DFT results

A cesium atom occupying a rubidium lattice site in Rb$_{2}$NaHgF$_{6}$ (I4/m) (25% Cs-doped) was studied in HISS (remark: doubtful: the average over energy may be far from the value at the Fermi level itself, and can even change the other way), where its density of electronic states g(E) within roughly 0.4 eV on either side of the Fermi level equals 0.273 states/eV per atom. Within HSE06, a neutral missing silicon atom in SiSn (Fmmm) (32-atom supercell) is found to have a density of electronic states g(E) within roughly 0.4 eV on either side of the Fermi level of 0.133 states/eV per atom. AuSb$_{3}$Se$_{3}$ (P2$_{1}$/m) was studied in PBEsol, where its density of electronic states g(E) within roughly 0.4 eV on either side of the Fermi level equals 0.357 states/eV per atom. hexagonal Ti$_{3}$Sn was studied in MS-B86bl, where its density of electronic states g(E) within roughly 0.4 eV on either side of the Fermi level equals 1.142 states/eV per atom. In$_{3}$SnBi (P-1) was studied in r2SCAN+rVV10, where its density of electronic states g(E) within roughly 0.4 eV on either side of the Fermi level equals 0.382 states/eV per atom. Within HSE06, Mo$_{2}$Cr$_{3}$Fe (R-3m) is found to have a density of electronic states g(E) within roughly 0.4 eV on either side of the Fermi level of 0.753 states/eV per atom. Within r2SCAN+SOC, a bismuth atom occupying a tellurium lattice site (next to 2 Cu and 2 Zr) in Cu$_{2}$ZrTe$_{3}$ (C2/m) (on 1 of 12 sublattice sites) is found to have a density of electronic states g(E) within roughly 0.4 eV on either side of the Fermi level of 0.217 states/eV per atom. Within r2SCAN+D3(BJ)-ATM, a neutral missing chlorine atom in a sheet of AgBrCl (36-atom supercell) is found to have a density of electronic states g(E) within roughly 0.4 eV on either side of the Fermi level of 0.749 states/eV per atom. A neutral Pd vacancy (next to 12 Pd) in CaPd7 (Fm-3m) (32-atom cell) was studied in BEEF-vdW, where its density of electronic states g(E) within roughly 0.4 eV on either side of the Fermi level equals 1.220 states/eV per atom. A platinum atom occupying a nickel lattice site in YNi$_{4}$Zn$_{8}$ (C2/m) (on 1 of 8 sublattice sites) was studied in HSE06, where its density of electronic states g(E) within roughly 0.4 eV on either side of the Fermi level equals 0.384 states/eV per atom. Within HSE06, Cu7BiO12 (Im-3) is found to have a density of electronic states g(E) within roughly 0.4 eV on either side of the Fermi level of 0.236 states/eV per atom. A neutral silver antisite on the palladium site (site 5 of 5) in Pd$_{12}$Ag$_{3}$Cu (P4/mmm) (32-atom supercell) was studied in PBEsol, where its density of electronic states g(E) within roughly 0.4 eV on either side of the Fermi level equals 0.929 states/eV per atom. Within HSE06, a phosphorus atom occupying an oxygen lattice site (next to 1 Ru) in layered perovskite distrontium ruthenate (on 1 of 20 sublattice sites) is found to have a density of electronic states g(E) within roughly 0.4 eV on either side of the Fermi level of 0.242 states/eV per atom. A neutral Ni vacancy (site 1 of 2) in PtNi2Ga (I-4m2) (32-atom cell) was studied in MS-PBEl, where its density of electronic states g(E) within roughly 0.4 eV on either side of the Fermi level equals 1.122 states/eV per atom. Within HSE06, Nb$_{4}$InGaB$_{2}$ (P-6m2) is found to have a density of electronic states g(E) within roughly 0.4 eV on either side of the Fermi level of 0.252 states/eV per atom. In$_{4}$N$_{3}$P (P3m1) was studied in AM05, where its density of electronic states g(E) within roughly 0.4 eV on either side of the Fermi level equals 0.083 states/eV per atom. A tin atom occupying an indium lattice site in ZrNi$_{4}$In (F-43m) (12.5% Sn-doped) was studied in r2SCAN, where its density of electronic states g(E) within roughly 0.4 eV on either side of the Fermi level equals 0.807 states/eV per atom. Zr3InC (C2/m) was studied in HISS, where its density of electronic states g(E) within roughly 0.4 eV on either side of the Fermi level equals 0.332 states/eV per atom. Within MS-B86bl, PtTe (R-3m) is found to have a density of electronic states g(E) within roughly 0.4 eV on either side of the Fermi level of 0.438 states/eV per atom. Within r2SCAN, a silicon atom occupying a gallium lattice site (next to 1 P and 3 Sb) in InGa$_{4}$P$_{2}$Sb$_{3}$ (Cm) (on 1 of 12 sublattice sites) is found to have a density of electronic states g(E) within roughly 0.4 eV on either side of the Fermi level of 0.179 states/eV per atom. Neutral hydrogen at an interstitial site in LaCoNi (P-6m2) (24-atom supercell) was studied in r2SCAN, where its density of electronic states g(E) within roughly 0.4 eV on either side of the Fermi level equals 1.002 states/eV per atom. Within HSE06, a niobium atom occupying a zirconium lattice site in ZrTiZnGa (I-4m2) (on 1 of 8 sublattice sites) is found to have a density of electronic states g(E) within roughly 0.4 eV on either side of the Fermi level of 0.570 states/eV per atom. TiCu$_{2}$Ni$_{3}$ (Imm2) was studied in LDA (VWN), where its density of electronic states g(E) within roughly 0.4 eV on either side of the Fermi level equals 0.743 states/eV per atom. Within optB88-vdW, a cadmium atom occupying a gallium lattice site in Li$_{8}$Rh$_{4}$AlGa$_{3}$ (P-43m) (on 1 of 6 sublattice sites) is found to have a density of electronic states g(E) within roughly 0.4 eV on either side of the Fermi level of 0.326 states/eV per atom.